First-principles data

| compound | symmetry | method | remark | formation energy [eV atom⁻¹] |
|---|---|---|---|---|
| Cu$_2$S$_3$ | R$\bar{3}$m, rhombohedral | HSE06+D3(BJ) | doubtful: the reference from which the result counts may be unsound | 0.05 |